Computed values

- YBiW2N6 (02-21) surface in R3: r2SCAN surface energy 1.21 J/m2
- ordered Tl3CdBr1.5Cl3.5 (001) surface in Pm, alternative termination: r2SCAN+rVV10 surface energy 0.24 J/m2
- V3Mo2Re4N8 in Pmn21, (031) surface: r2SCAN surface energy 2.63 J/m2
- ZnSnSbP in Cc, (010) surface: r2SCAN+rVV10 surface energy 0.75 J/m2